DFT results

Task: estimate the r2SCAN-L result for AuCu5 in No. 189.
Answer: DOS near EF (about ±0.2 eV) 0.311 states/eV per atom

Q: What does HISS give for the (001) surface of Au6CuIn2 in No. 136 (film thickness 8.0 Å) (remark: doubtful)?
A: The DOS near EF (about ±0.2 eV) is 0.320 states/eV per atom.

Q: What does r2SCAN give for the (100) surface of LaIrSn3 in I4mm (11.9 Å film)?
A: The DOS near EF (about ±0.2 eV) is 0.364 states/eV per atom.

Q: What does PBEsol give for a (10-11) thin film of RuRh (~9 Å thick ({20-21} of the parent hexagonal lattice))?
A: The DOS near EF (about ±0.2 eV) is 1.380 states/eV per atom.

Q: What does PBEsol give for the (11-20) surface of CuAl3 in No. 166 (film thickness 4.2 Å)?
A: The DOS near EF (about ±0.2 eV) is 0.434 states/eV per atom.

Q: What does HSE06 give for the (110) surface of MgLaYAl in No. 216 (film thickness 10.6 Å)?
A: The DOS near EF (about ±0.2 eV) is 0.520 states/eV per atom.

Q: What does PBEsol give for the (10-10) surface of MgYAl4 in No. 164 (film thickness 9.5 Å)?
A: The DOS near EF (about ±0.2 eV) is 0.593 states/eV per atom.

Q: What does PBEsol give for the (010) surface of ordered Zr0.5Ti0.5PtSi in No. 26 (film thickness 14.9 Å)?
A: The DOS near EF (about ±0.2 eV) is 0.593 states/eV per atom.

Q: What does PBEsol give for the (110) surface of Ti6N5 in C2/m (12.8 Å film)?
A: The DOS near EF (about ±0.2 eV) is 0.503 states/eV per atom.

Task: estimate the HSE06 result for Fe6SiGe2 in P-62m.
Answer: DOS near EF (about ±0.2 eV) 0.334 states/eV per atom, spin polarisation of the electronic states near the Fermi level -18.48 % and highest spin moment of any atom 2.895 μB

Q: What does PBEsol give for the (11-20) surface of Ba2PtCu in No. 160 (film thickness 6.7 Å)?
A: The DOS near EF (about ±0.2 eV) is 0.658 states/eV per atom.

Task: estimate the r2SCAN result for the (10-10) surface of Ca3RhIn3Ge2 in P-62m (6.3 Å film).
Answer: DOS near EF (about ±0.2 eV) 0.783 states/eV per atom

Q: What does vdW-DF3-opt1 give for SrAuZn3 in No. 107?
A: The DOS near EF (about ±0.2 eV) is 0.513 states/eV per atom.

Q: What does PBEsol give for Nb2Ir2In in P4/mbm?
A: The DOS near EF (about ±0.2 eV) is 0.522 states/eV per atom, the modulus of rigidity (Hill average) is 72.52 GPa, the modulus of elasticity (Hill average) is 195.8 GPa, the second-order elastic constant C11 is 274.3 GPa, the second-order elastic constant C12 is 208.4 GPa and the second-order elastic constant C13 is 150.7 GPa.

Task: estimate the HSE06 result for the (010) surface of Sc5HfN6 in No. 12 (film thickness 14.2 Å).
Answer: DOS near EF (about ±0.2 eV) 0.163 states/eV per atom

Q: What does r2SCAN give for the (0001) surface of Mg3YSc3 in No. 176 (film thickness 5.2 Å)?
A: The DOS near EF (about ±0.2 eV) is 1.911 states/eV per atom.

Task: estimate the v2-sregTM result for the (101) surface of Mg2Y3Sc in No. 123 (film thickness 3.5 Å).
Answer: DOS near EF (about ±0.2 eV) 2.412 states/eV per atom

Q: What does HSE06 give for a (110) thin film of ZrPd2In (t ≈ 7 Å, outermost In atoms replaced with Ga) (remark: doubtful)?
A: The DOS near EF (about ±0.2 eV) is 0.390 states/eV per atom.

Q: What does PBEsol give for the (10-10) surface of YSc2S3 in No. 164 (film thickness 6.4 Å)?
A: The DOS near EF (about ±0.2 eV) is 0.847 states/eV per atom.

Q: What does rev-vdW-DF2 give for the (11-20) surface of Hf2GaC in No. 166 (film thickness 6.5 Å) (remark: doubtful)?
A: The DOS near EF (about ±0.2 eV) is 0.693 states/eV per atom.

Q: What does HSE06 give for the (110) surface of V2MoCr in No. 225 (film thickness 6.3 Å)?
A: The DOS near EF (about ±0.2 eV) is 0.897 states/eV per atom.

Q: What does mBEEF give for TiMnIrZn in No. 216?
A: The DOS near EF (about ±0.2 eV) is 0.607 states/eV per atom, the Fermi velocity averaged over the Fermi surface is 3.168 10⁵ m/s, the spin polarisation of the electronic states near the Fermi level is -15.53 % and the highest spin moment of any atom is 3.908 μB.

Q: What does PBEsol give for Hf3Au5 in No. 123?
A: The DOS near EF (about ±0.2 eV) is 0.536 states/eV per atom, the modulus of rigidity (Hill average) is 44.57 GPa, the modulus of elasticity (Hill average) is 123.0 GPa, the second-order elastic constant C11 is 191.7 GPa, the second-order elastic constant C12 is 173.7 GPa and the second-order elastic constant C13 is 141.2 GPa.

Task: estimate the r2SCAN result for tetragonal GeP in I4mm.
Answer: DOS near EF (about ±0.2 eV) 0.193 states/eV per atom and Fermi velocity averaged over the Fermi surface 15.49 10⁵ m/s